DFT results

UWN₄ (uranium tungsten nitride) (P4/mmm); SevenNet-l3i5 (machine-learned potential) (remark: doubtful: the cell is unstable against strain in DFT); c44 21.07 GPa; Poisson's ratio (Hill) 0.422; isotropic aggregate V_P 5.443 km/s; transverse sound velocity v_t of the polycrystalline aggregate 2.000 km/s; Θ_D (elastic) 303.3 K